DFT results

* Σ3 (111)[1-10] symmetric tilt grain boundary (coherent twin) in fcc Ir: r2SCAN smallest distance between two Ir atoms 2.71 Å